First-principles data

α-Al2O3 (R-3c), F on O's site next to N on O's site, charge +1, spin 1/2, about C1 symmetry, nucleus: F with 3 Al at 1.89 to 2.16 Å, part of the defect, 2.66 Å from the atom with the most spin | HSE06 (remark: in a test radical the isotropic part was over 25% off the all-electron value) | smallest-magnitude principal value of the ¹⁹F hyperfine tensor: -6.48 MHz | intermediate-magnitude principal value of the ¹⁹F hyperfine tensor: -15.1 MHz | largest-magnitude ¹⁹F HFC tensor principal component: -15.3 MHz | core spin-polarization component of the ¹⁹F isotropic HFCC: 0.23 MHz